Calculated properties

compound & space group & theory & E_form [eV per atom] \\
\hline
Zr3PtRh2Zn3 intermetallic & P-62m & PET-OMat-S (machine-learned potential) & -0.7 \\